DFT results

formula	system	theory	remark	segregation energy from substitutional solution in the RhAl bulk (negative when the solute is bound) [eV]
substitutional Sn on the Al site at the Σ3 (112)[1-10] symmetric tilt grain boundary of CsCl-type RhAl	substituted for Al where the boundary is most open, one solute atom per 0.87 nm² of grain boundary	r2SCAN meta-GGA	not checked against measurements	-0.89